When Fe at an interstitial site (Fe(i)) in zincite (ZnO) (net charge: +3, number of unpaired electrons: 5) is calculated with hybrid DFT (HSE06), the on-site IFC of Fe (softest axis) is 15.1 eV/Å², the on-site force constant of Fe along the intermediate principal axis is 18.8 eV/Å² and the on-site force constant of Fe along the stiffest direction is 30.0 eV/Å².
When an O atom (bonded to 3 In and 1 Zn; 3.52 Å from the defect) at interstitial H (charge +1; as a hydroxyl; nearest metals Zn at 2.3 Å, Zn at 2.5 Å, In at 2.6 Å, In at 2.9 Å and Zn at 2.9 Å) in amorphous InZnO_x (In/Zn = 1/3) is calculated with DFT (r2SCAN) (remark: not checked against measurements; a learned potential made the glass; includes a lasting rearrangement of the glass; without the cell's charged background, about 0.2 eV higher per unit of positive charge; with the core hole its sign may differ), the initial-state ΔBE(O 1s) vs. the O mean in the defect-free film is 0.14 eV and the ΔEB(O 1s, initial state) with respect to the same site in the defect-free cell is 0.07 eV.
We ran hybrid DFT (HSE06) on a Ni-on-Al substitution (NiAl) in alpha-Al2O3 (space group R-3c) (overall spin moment 2 μB when the defect charge is -1, 1 μB when it is -2) (remark: such barriers missed their lab check, and real ones can be far lower) and found that its classical electron trapping barrier from configuration-coordinate potential energy curves, defect charge -1 before capture is 0.03 eV and its ΔEb for e⁻ capture (Marcus), initial charge state -1 is 0.03 eV.
When a Ga atom (neighbours O at 1.94, 1.95, 2.06 and 2.12 Å; H at 1.53 Å; nearest metal Ga at 3.06 Å; 1.53 Å from the defect) at an O vacancy holding two H (charge 0; as two H on metals; the missing O was bonded to 3 Ga; nearest metals Ga at 1.9 Å, Ga at 2.1 Å, Ga at 2.6 Å, Ga at 3.0 Å and Ga at 3.4 Å) in amorphous Ga-Zn oxide (Ga:Zn = 5:1) is calculated with DFT (r2SCAN) (remark: not checked against measurements; a learned potential made the glass; with the core hole its sign may differ), the initial-state ΔBE(Ga 1s) vs. the Ga mean in the defect-free film is -0.40 eV and the ΔEB(Ga 1s, initial state) with respect to the same site in the defect-free cell is -0.63 eV.
When an extra Ir atom in borosilicate glass with four B to 15 Si (charge 0, mean over cells) is calculated with DFT (r2SCAN) (remark: the glass is a bond-switching model), the Bader charge of Ir at the transition state of migration is -0.04 e, the total magnetic moment at the transition state of migration is 1 Bohr magnetons, the distance between Ir and the closest neighboring atom in the activated state of migration is 1.94 angstrom and the strain energy of the amorphous host at the migration saddle point is 4.13 eV.
We ran RPBE//r2SCAN+rVV10 on the reaction Cl(g) + H* → HCl(g) (abstraction by a radical) at a surface Ge atom on hydrogen-covered germanium (110) surface (1.36 nm² simulation cell) (remark: r2SCAN+rVV10 missed its lab check on barriers; no saddle was found) and found that its overall activation energy, largest rise from any state to a later one, with desorption included is 0.01 eV.
We ran LAK on r2SCAN geometries on an O atom (bonded to 2 In, 1 Ga and 1 Zn at 1.84 to 2.59 Å) in amorphous In-Ga-Zn oxide (In:Ga:Zn = 1:2:1) (defect-free, quenched sample 7) (remark: such values missed their lab check; a learned potential made the glass) and found that its ¹⁷O quadrupolar coupling constant C_Q is 3.45 MHz.
When the band of the Ir-H stretch of IrH bonded to 9 Ir (one mode per cell) at the reacting site after the step Pt(MeCp)Me3 → C9H15Pt* + H* (Pt(MeCp)Me3 dissociates at a C-H bond of the ring's methyl) on bare iridium (111) substrate (slab model with a cell area of 1.0 nm²) is calculated with rev-vdW-DF2 (remark: such values missed their lab check in r2SCAN+rVV10; the product may have lower forms), the vibrational frequency in the harmonic approximation is 2113 cm-1.
When the bound Cl–vacancy pair, with the vacancy on the Ti site, in AlTi2N (space group P63/mmc) is calculated with PBEsol on rescaled r2SCAN geometries (remark: not checked against measurements), the log₁₀(N_vac/N_host) for a trapped Cl fraction of 0.5 at T = 100 °C is -39.7, the log₁₀(N_vac/N_host) for a trapped Cl fraction of 0.5 at T = 400 °C is -22.6 and the log₁₀(N_vac/N_host) for a trapped Cl fraction of 0.5 at T = 800 °C is -14.6.
When a complex of a La-on-Zr substitution and a N-on-O substitution (LaZr–NO) in monoclinic ZrO2 (charge +3, spin 1/2, on the O site with 3 Zr at a mean 2.09 Å, about C1 symmetry, nucleus: Zr with 7 O at 2.02 to 2.30 Å and 1 N at 2.58 Å, 2.58 Å from the atom with the most spin) is calculated with hybrid DFT (HSE06) (remark: the isotropic part lacks core polarization), the ⁹¹Zr anisotropic hyperfine coupling constant b (A∥ = a + 2b) is -1.34 MHz.
When wurtzite GaN with 4.17% Be and 4.17% Zr on the cation sublattice (zero stress, one Ga44Be2Zr2N48 SQS supercell, coherent switching path through the planar layered-hexagonal structure) is calculated with r2SCAN+rVV10, the mean anion displacement between the two polarization states, relative to the cations is 1.264 angstrom and the average dynamical charge per anion along the switching path is -2.97 e.
We ran r2SCAN + one-dimensional multiphonon theory with HSE06 coupling on an Ag-on-Ti substitution (AgTi) in tetragonal TiSrO3 (overall spin moment 0 μB when the defect charge is +1, 1 μB when it is 0) (remark: the same atoms are lower as another defect; one charge is never the lowest (negative U); the carrier changes its orbital on the way; depends on the cell's size; may include a distortion of the host itself; from an extrapolated curve; other routes probably dominate; such values missed their lab check badly, and real capture can be far faster) and found that its direct multiphonon electron capture cross-section at 300 K, charge state +1 is 5.3e-18 cm².
When a Li-on-Al substitution (LiAl) in luzonite AlGa3As4 (space group P-43m) (ordered alloy) is calculated with r2SCAN with HSE06 band edges (remark: a further charge may be stable), the maximum stable charge state is -1 e and the lowest stable charge state is -2 e.
When C on N's site next to Mg on B's site in h-BN (space group P63/mmc) (at the measured lattice, charge +1, spin 1/2, about Cs symmetry, nucleus: N with 2 B at 1.44 Å and 1 Mg at 2.01 Å, with the most spin, mean of 2 alike) is calculated with PBEsol on HSE06 geometries, the a_iso(¹⁴N) is 33.2 MHz, the ¹⁴N dipolar HFCC A_dip (A∥ = A_iso + 2A_dip) is 19.5 MHz, the ¹⁴N nuclear quadrupole coupling constant is 2.20 MHz and the integrated spin magnetization in the atom's Voronoi volume is 0.385 electrons.
We ran HSE06 on r2SCAN geometries on an O atom (bonded to 3 In; 3.61 Å from the defect) at an O vacancy with one H 2.6 Å away (charge -1; as H on metal; the missing O was bonded to 3 In; the metals nearest to the vacant site are In at 1.6 Å, In at 2.2 Å, In at 2.5 Å, In at 2.8 Å and Ga at 3.0 Å) in amorphous InGaO_x (In/Ga = 3/1) (remark: such values missed their lab check; a learned potential made the glass; it may ionize in a larger cell; metals trap two of the electrons, and in HSE06 such forms are almost never as stable as charge +1) and found that its ¹⁷O quadrupolar coupling constant C_Q is 4.73 MHz.
We ran LAK on r2SCAN geometries on an In atom (bonded to 5 O at 2.00 to 2.47 Å) in amorphous InZnO_x (In/Zn = 5/1) (quenched sample no. 5, free of defects) (remark: such values missed their lab check, which had only other elements; a learned potential made the glass) and found that its quadrupole coupling constant C_Q of ¹¹⁵In is 253 MHz.
When an I-on-S substitution (IS) in wurtzite CdS (chemical potentials referenced to the elemental phases) is calculated with rev-vdW-DF2 with HSE06 band edges (remark: not converged with the cell's size; not checked against measurements), the midgap formation energy is 0.37 eV and the defect charge state q (EF at midgap) is 1 e.
When MgZnO2:Mo (space group Pmc2₁) with Mo substituting 6.25% of Mg, [Mo_Mg] = 1.3×10²¹ cm⁻³ (ordered alloy, periodic array of neutral dopants, at the undoped r2SCAN lattice, site symmetry 1, no spin-orbit coupling) is calculated with DFT (r2SCAN) (remark: not checked against measurements; another form is close in energy, and other methods may prefer it), the calculated average energy above Ev of the dopant-induced gap band in the majority-spin channel is 1.80 eV, the calculated offset from the valence band maximum to the bottom of the majority-spin in-gap dopant band is 1.71 eV, the calculated height of the majority-spin in-gap dopant band top above the VB edge is 1.91 eV, the occupancy of the majority-spin in-gap impurity band is 100 %, the Mo contribution to the majority-spin impurity band in the band gap is 76 % and the percentage of the dopant-induced majority-spin band in the gap residing on the atoms next to molybdenum is 17 %.
When an ordered monolayer of the carboxylic acid C13H23F3O2 (R-COOH → RCOO* + H*, R = 12,12,12-trifluorododecyl, H* on a surface anion) on bare m-HfO2(001) surface (surface density 3.79 molecules per nm², 1 in each cell) is calculated with r2SCAN+rVV10 on rev-vdW-DF2 geometries (remark: this kind of calculation missed its lab check; such changes were mostly too negative; the surface may rebuild to a lower form; includes a rearrangement of the surface), the vacuum level shift ΔE_vac on coating, excluding band bending is -0.76 eV.
We ran DFT (r2SCAN) on P trapped at a vacancy of Ni in Ni3Si (space group Pm-3m) (P next to 11 Ni and 1 Si, one Si atom moved from its own site to a site of Ni) and found that its q_Bader(P) is -0.28 e and its P Bader volume is 12.3 Å^3.
When an F atom (bonded to 3 Ru of the surface; one of 3 alike) of reacted ClF3 (split into Cl (on Ru) and 3 × F (on Ru)) on bare Ru(0001) slab (adsorption density 0.99 nm⁻²) is calculated with r2SCAN ΔSCF on r2SCAN+rVV10 geometries (remark: not checked against measurements; other products may be lower), the ΔEB(F 1s) + Φ(adsorbate-free surface), relative to the average over 3 F bonded to Cl in gaseous ClF3 is -4.94 eV, the initial-state part of the F 1s shift (relative to F bonded to Cl in gaseous ClF3, a mean over 3 such atoms, after adding the adsorbate-free surface's work function) is -1.44 eV and the final-state (screening) part of the F 1s shift (relative to F bonded to Cl in gaseous ClF3, a mean over 3 such atoms, after adding the adsorbate-free surface's work function) is -3.50 eV.
We ran HSE06 on r2SCAN+rVV10 geometries on antipolar orthorhombic (Pbca) Hf0.5Zr0.5O2 with Ti on 12.5% of the cation sites (clamped to the polar phase's (001) plane at -2% biaxial strain, in its own lowest orientation, one quasi-random Hf14Zr14Ti4O64 cell) (remark: not checked against measurements) and found that its E_HOMO − E_HOMO(polar Pca2_1 film), anion-aligned is -0.12 eV and its CBO with respect to the polar Pca21 film, aligned at the anions is -0.20 eV.
When a C dangling bond (backed by three Si, a C adatom over a second-layer C) with added SH near the interface of SiO2 on the polar faces of 4H-SiC (0.4 Å into the amorphous SiO2 from interface 1, the Si face, (0001), of 4H-SiC against SiO2) is calculated with hybrid DFT (HSE06) (remark: one site in one model; its depth differs with its charge), the net spin moment of the cell at charge 0 is 0.00 Bohr magnetons.
When the etch step (*O)2SiF2 + HF(g) + NH3(g) → (*O)SiF3 + *OH + NH3(g) (HF breaking the Si-O back bond, with NH3 as the proton's relay; once the site has reacted with 2 HF) on bare α-quartz SiO2(0001), closed by siloxane bridges (1.44 nm² cell) is calculated with HSE06-D3(BJ)//r2SCAN+rVV10 with a CCSD(T) cluster correction (remark: not checked against measurements), the combined adsorption energy E_ads of both molecules in the pre-reaction complex (negative if favourable) is -0.92 eV, the relative energy of the separated products (separated reactants = 0) is -0.25 eV and the adsorbed product complex energy with respect to the isolated reactants is -0.94 eV.